DFT results

| Formula | Space group | Theory | Result |
|---|---|---|---|
| tetragonal CuNi3O4 | I4/mmm | hybrid DFT (HSE06) | Young's modulus E from the HSE06 hybrid functional 245 GPa; HSE06 shear modulus G 94 GPa; bulk modulus 203 GPa |
| W5O2N6 | P63/mmc | hybrid DFT (HSE06) | Young's modulus E from the HSE06 hybrid functional 444 GPa; HSE06 shear modulus G 182 GPa; B (HSE06) 262 GPa; acoustic impedance 78.5 MRayl |
| tetragonal PtSiO4 | I41md | hybrid DFT (HSE06) | Young's modulus E from the HSE06 hybrid functional 331 GPa; HSE06 shear modulus G 126 GPa; bulk modulus 288 GPa |
| triclinic Al6TaV3O16 | P1 | hybrid DFT (HSE06) | Young's modulus E from the HSE06 hybrid functional 234 GPa; HSE06 shear modulus G 91 GPa; bulk modulus 183 GPa |
| tetragonal HfTa3WB5O20 | I41md | hybrid DFT (HSE06) | Young's modulus E from the HSE06 hybrid functional 426 GPa; HSE06 shear modulus G 169 GPa; bulk modulus 296 GPa |
| NaBaMnTaO6 | F-43m | hybrid DFT (HSE06) | Young's modulus E from the HSE06 hybrid functional 313 GPa; HSE06 shear modulus G 127 GPa; bulk modulus 196 GPa |
| monoclinic Mg3VO4 | P2/c | hybrid DFT (HSE06) | Young's modulus E from the HSE06 hybrid functional 303 GPa; HSE06 shear modulus G 126 GPa; B (HSE06) 172 GPa; specific modulus of elasticity 73.4 GPa cm³/g |